DFT results

the reaction Ru(C2H5)Cp(CO)* → Ru(C2H5)(CO)* + (Cp)* on Ru(0001); harmonic transition-state theory on RPBE//rev-vdW-DF2 (remark: DFT didn't follow the whole path); log10 k_fwd (s⁻¹) at 200 °C: 6.7; log10 k_fwd (s⁻¹) at 300 °C: 7.9; log10 k_fwd (s⁻¹) at 400 °C: 8.8; log10 of the reverse rate constant in s⁻¹ at 300 °C, per site at unit coverages: 0.8
H₂O* dissociation to OH* + H* at the (111) surface of molybdenum; harmonic transition-state theory on rev-vdW-DF2 (remark: this method missed its lab check on barriers); log10 k_fwd (s⁻¹) at 200 °C: 9.2; log10 k_fwd (s⁻¹) at 300 °C: 9.8; log10 k_fwd (s⁻¹) at 400 °C: 10.2; log10 of the reverse rate constant in s⁻¹ at 300 °C, per site at unit coverages: 0.3; base-10 logarithm of the reactive sticking coefficient at 300 °C: 0.0